DFT results

## (1 1 0) cubic TaNbWMo surface in #216, slab thickness = 6.8 Å
r2SCAN results
surface energy: 3.0 J/m^2

## WMo in P4/nmm, (100) surface, 6.7 Å film
PBEsol results
surface energy: 3.4 J/m^2

## CuAl2-type Ta2Ni in I4/mcm, (100) surface, 6.2 Å film
SevenNet-l3i5 (machine-learned potential) results
surface energy: 2.3 J/m^2

## (1 0 0) tetragonal MgZr2Sn surface in #139, slab thickness = 4.3 Å
MS1 results
remark: doubtful: it includes the strain energy of another functional's geometry
surface energy: 1.4 J/m^2

## (10-10) hexagonal Y3PdZn3Ge2 surface in #189, slab thickness = 11.8 Å
PET-OMat-S (machine-learned potential) results
surface energy: 1.2 J/m^2

## Ni3Si4 in C2/m, (001) surface, 4.5 Å film
LDA results
remark: doubtful: it includes the strain energy of another functional's geometry
surface energy: 1.8 J/m^2

## Mg5ZnGa4 in P4/mmm, (110) surface, 4.7 Å film
PBEsol results
surface energy: 0.7 J/m^2

## (1 0 1) tetragonal Hf4SiP surface in #124, slab thickness = 10.1 Å
r2SCAN results
surface energy: 2.2 J/m^2